Calculated properties

Compound; System; Functional; Remark; Trap energy E_T − E_V for the +1/0 transition, with E_V of 4H-SiC [eV]; Trap energy E_T − E_V for the 0/-1 transition, with E_V of 4H-SiC [eV]
interstitial hydrogen near the 4H-SiC(1-100)/SiO2 interface; 2.0 Å into the 4H-SiC from interface 1, bonded to 1 C + 1 Si at charge +1, bonded to 1 C at charge -1; r2SCAN; "one site in one model; a metastable level in HSE06; the same calculation in HSE06 missed its lab check"; 1.42; 1.18